Interstitial F (1.8 Å into the amorphous HfO2 from the electrode's outer plane; nearest its centre are F at 0.0 Å, Ti at 2.0 Å and Hf at 2.1 Å) in a stack of amorphous HfO2 and amorphous SiO2 between TiN(001) electrodes with 1.7 more O per nm² was studied in PBEsol on r²SCAN geometries (remark: atoms' shifts narrowly missed their lab check; one small model of the interface; includes a wider rearrangement of the stack), where its initial-state N 1s binding energy shift due to the defect, for a single atom 2.9 Å from the defect centre equals -0.01 eV, its initial-state O 1s binding energy shift due to the defect, for a single atom 3.0 Å from the defect centre equals 0.00 eV, its initial-state N 1s binding energy shift due to the defect, for a single atom 3.1 Å from the defect centre equals -0.23 eV, its initial-state Hf 4f binding energy shift due to the defect, for a single atom 3.1 Å from the defect centre equals -0.36 eV, its initial-state ΔBE(O 1s) due to the defect (avg. of 2 atoms, 3.2 Å from defect center) equals -0.16 eV and its initial-state Ti 2p binding energy shift due to the defect, for a single atom 3.2 Å from the defect centre equals 0.07 eV.

a neutral Xe atom interacting with a neutral Hf atom in vacuum (lowest electronic state found, head-on collision, by centre-of-mass energy) was studied in scalar-relativistic MP2 (remark: not checked against measurements; lacks spin-orbit coupling, which matters here), where its classical turning point at 1 eV equals 2.593 Å, its classical turning point at 3 eV equals 2.280 Å, its classical turning point at 10 eV equals 1.935 Å, its classical turning point at 30 eV equals 1.621 Å and its classical turning point at 100 eV equals 1.289 Å.

CH3C(C)CH on Al/Ni-terminated NiAl(110) was studied in RPBE//rev-vdW-DF2 (remark: the same calculation in rev-vdW-DF2 missed its lab check), where its reaction energy of formation from gaseous CH4 and gaseous H2 equals 6.13 eV.

oxygen impurity at the (10-11)[1-210] symmetric tilt boundary in hexagonal close-packed titanium (one solute atom per 0.78 nm²) was studied in RPBE (remark: only its sign in r2SCAN was checked against measurements; the host has moments that may be an artifact), where its free-surface minus interface segregation energy per solute atom (Rice-Wang, negative = embrittling), with the solute at its as-cleaved surface site equals -0.34 eV.

Within r²SCAN+rVV10, clean Si-Co-Si trilayer-terminated CoSi2(111) with adsorbed BH3 (coverage 0.91 per nm², intact) is found to have a surface distortion energy of 0.21 eV, an adsorbate deformation energy of 1.39 eV, an interaction energy of the deformed adsorbate and surface of -3.27 eV, a nonlocal dispersion component of E_ads of -0.16 eV, a ΔZPE of adsorption of 0.05 eV and a highest harmonic vibrational frequency of the adsorbate of 2597 1/cm.

Within PBE0-D3(BJ)//ωB97X-D3(BJ), the gas-phase dissociative electron attachment e⁻ + ZnMe(SiCl3) → ZnMe + SiCl3⁻ (remark: not checked against measurements) is found to have a 0 K thermochemical limit for the reaction of 0.20 eV.

an O vacancy in amorphous Ga-Zn oxide (Ga:Zn = 1:2) (156-atom sample no. 6) was studied in DD-PBE0 + transition-state theory with r²SCAN prefactors (remark: a learned potential made the glass; not checked against measurements), where its trap-limited defect diffusivity at 100 °C as log10(D in cm²/s), E_F at the CBM, trapping in charge state 0 equals -40.8, its trap-limited defect diffusivity at 200 °C as log10(D in cm²/s), E_F at the CBM, trapping in charge state 0 equals -32.3, its trap-limited defect diffusivity at 300 °C as log10(D in cm²/s), E_F at the CBM, trapping in charge state 0 equals -26.9 and its trap-limited defect diffusivity at 400 °C as log10(D in cm²/s), E_F at the CBM, trapping in charge state 0 equals -23.1.

the reaction cyclo[C(CC)CHCHCCHCH]* → cyclo[C(CC)CCHCCHCH]* + H* on Ru(10-11) was studied in optB88-vdW//rev-vdW-DF2 (remark: not checked against measurements), where its surface reaction energy ΔE, each adsorbate in its own cell equals 0.17 eV.

An O atom (bonded to 3 Ga at 1.84 to 1.89 Å) in a-Ga-Zn-O (cation ratio Ga:Zn = 5:1) (defect-free, quenched sample 1) was studied in LAK on r²SCAN geometries (remark: such values missed their lab check; a learned potential made the glass), where its ¹⁷O NMR quadrupolar coupling parameter C_Q equals 4.83 MHz.

gas-phase negative ion formation via e⁻ + CrCl2 → CrCl + Cl⁻ was studied in ωB97M-V//ωB97X-D3(BJ) (remark: not checked against measurements), where its 0 K thermochemical limit for the reaction equals 0.22 eV.

The reaction N-H* + WCl5 → N-WCl4* + HCl (first ligand exchange) on β-Si3N4(0001) substrate with reactive-site densities of 6.0 NH2/nm² and 6.0 NH/nm² (1.50 nm² cell) was studied in rev-vdW-DF2//r²SCAN+rVV10 (remark: r2SCAN+rVV10 missed its lab check on barriers; a lower path may exist; includes a rearrangement after desorption), where its overall reaction barrier, maximum energy rise from any state to a subsequent state, including product desorption equals 0.54 eV.

Acetic acid adsorbed on wurtzite CoO(0001) with 5.7 bridging OH per nm² (a model of cobalt's native oxide) (1.40 nm² cell) was studied in optB88-vdW//r²SCAN+rVV10 (remark: not checked against measurements; this method nearly closes the oxide's gap), where its adsorption energy of the intact molecule, negative when bound equals -0.78 eV.

The etch step Cl2(g) → Cl (on its neighbour Si) + Cl (on the site's own Si), with the surface's Si-Si (the named bond) parted (the first reaction of Cl2 near the Si-Si dimer bond of (*Si)2(*SiH)SiH) on Si(100)-(2×1), with one H on each dimer atom (1.18 nm² cell) was studied in r²SCAN+rVV10 (remark: this method missed its lab check on barriers; another bond may react more easily), where its reaction barrier with respect to the adsorbed reactant equals 0.29 eV, its energy of the transition state relative to the isolated reactants equals 0.09 eV, its backward reaction barrier equals 3.58 eV and its largest cumulative energy rise between any state and a later one on the reaction pathway equals 0.29 eV.

Within HSE06 on r²SCAN+rVV10 geometries, an unsupported 4-cation-layer (010) slab cleaved from ferroelectric o-Hf0.5Zr0.5O2 (Pca21) (polar axis c, Hf and Zr in alternate planes, bare) (remark: this method missed its lab check; the k-mesh can miss a band edge) is found to have an E_vac − E_VBM(bulk) averaged over both surfaces of 8.47 eV.

Within scalar-relativistic r²SCAN, an isolated pair of neutral Sc and Hf atoms (lowest electronic state found, spin-unrestricted) is found to have an expectation value of the S² operator with the atoms 0.3 Å apart of 0.76, an expectation value of the S² operator with the atoms 0.35 Å apart of 0.83, an expectation value of the S² operator with the atoms 0.4 Å apart of 0.78, an expectation value of the S² operator with the atoms 0.45 Å apart of 0.77, an expectation value of the S² operator with the atoms 0.5 Å apart of 0.76 and an expectation value of the S² operator with the atoms 0.6 Å apart of 0.76.

Within r²SCAN+rVV10, the reaction Si-O + H2O → Si-OH + H-O of one molecule with one Si-O bond in Na2Si2O5 with an amorphous structure (at one 1.58 Å bond picked as typical, with the attacked Si bonded to 4 O, and the leaving O to 1 Si and 3 Na at angles of 92°, 108° and 132° to the bond, in the product) (remark: a learned potential made the glass; other bonds change too; the attacked bond doesn't fully break) is found to have a leaving-group distance d(Si–O_lg) at the attacked Si of 1.78 Å, a Si–O distance (attacked atom to the molecule's O) of 1.75 Å, a r(O_mol···H_transferred) of 3.21 Å and a distance between the leaving O and the transferred H of 0.97 Å.

SiH4 adsorbed on GaAs(100)-(2×2), ending in As dimers with one H each (coverage 0.78 per nm², intact) was studied in r²SCAN+rVV10, where its adsorbate net charge from Bader analysis equals -0.02 e and its vacuum energy level shift on adsorption equals -0.04 eV.

w-GaP with a 180° domain wall on (11-20) (the armchair inversion boundary, at +3% biaxial strain across the polar axis) was studied in HSE06 on r²SCAN+rVV10 geometries (remark: not checked against measurements), where its domain wall formation energy per unit area equals 220.6 mJ/m² and its energy barrier for domain-wall motion by one step, per unit area equals 261.0 mJ/m².

Within DFT (r2SCAN), an O atom (bonded to 1 In and 2 Ga; 3.72 Å from the defect) at an O vacancy (charge 0; the missing O was bonded to 1 In, 2 Ga and 1 Zn; nearest metals In at 1.6 Å, Zn at 2.0 Å, Ga at 2.3 Å, Ga at 2.5 Å and Ga at 2.8 Å) in glassy InGaZnO4 (remark: not checked against measurements; a learned potential made the glass; with the core hole its sign may differ) is found to have an initial-state chemical shift of the O 1s binding energy from its mean in the defect-free film of 0.51 eV and an O 1s BE shift (initial state only, same atom, defective minus pristine) of 0.00 eV.

an extra N atom in amorphous TaN (in one cell, at the highest saddle of the easiest endless path, with nearby atoms Ta 1.96, Ta 2.29, Ta 2.36 Å away, without zero-point energy) was studied in DFT (r2SCAN) (remark: not checked against measurements; exchange with the host's own atoms wasn't searched, and may be easier; for H in metallic glasses such barriers are mostly above the measured ones; a learned potential made the glass), where its activation energy for permeation per atom relative to N2 gas equals 0.84 eV.

Within rev-vdW-DF2 on r²SCAN+rVV10 geometries, the reaction Si-O + H2O → Si-OH + H-O of one molecule with one Si-O bond in amorphous silicon oxycarbide with 9% C and no H (modelled as Si42C10O64) (at one 1.63 Å bond picked as typical, with the attacked Si bonded to 3 O and 1 C, and the leaving O to 2 Si at an angle of 139° to the bond) (remark: the same calculation in r2SCAN+rVV10 missed its lab check on reaction energies; the glass is a bond-switching model; other bonds change too) is found to have an overall reaction energy from the free gas molecule and guest-free glass to the product (negative if downhill) of 0.42 eV.

w-ZnS with a 180° domain wall on (10-10) (the zigzag inversion boundary IDB*, at +2% biaxial strain across the polar axis) was studied in HSE06 on r²SCAN+rVV10 geometries (remark: not checked against measurements; small changes of the gap are unreliable), where its theoretical E_g (of a single domain, on the supercell's k-mesh) equals 3.21 eV, its theoretical E_g (with the walls, on the supercell's k-mesh) equals 3.20 eV, its E_VBM − E_VBM(single domain) equals 0.03 eV and its conduction band minimum relative to that of a single domain equals 0.01 eV.

The F-F pair (F_O–F_i) in monoclinic ZrO2 (charge 0, on the O site with 3 Zr at 2.05 to 2.16 Å, atom: F with 1 F at 2.24 Å, 3 Zr at 2.27 to 2.44 Å and 7 O at 2.39 to 2.87 Å, part of the defect) was studied in PBEsol ΔSCF on r²SCAN geometries (remark: such values missed their lab check, which had only other elements), where its F 1s binding energy minus that of fluorine substituting for oxygen in charge state +1 equals -1.55 eV.

Within rev-vdW-DF2//r²SCAN+rVV10, the reaction Ni(CH3CN)2* + 2 Cl* → Ni vacancy + NiCl2(CH3CN)2(g) at a top Ni atom (originally bonded to 5 Cl) on NiCl2(10-14) surface (1.44 nm² cell) (remark: not checked against measurements; another spin state is close in energy; its electronic state is in doubt) is found to have an etch product desorption energy of 2.06 eV.